Computed values

crystal; system; functional; remark; isotropic component of the tin-119 hyperfine tensor [MHz]; anisotropic ¹¹⁹Sn hyperfine coupling constant b (A∥ = a + 2b) [MHz]
tetragonal rutile SnO2; Ga(Sn)–In(Sn), charge -1, spin 1/2, about Cs symmetry, nucleus: Sn with 6 O at 2.05 to 2.09 Å, 3.61 Å from the atom with the most spin; HSE06; the isotropic part lacks core polarization; 16.3; -0.46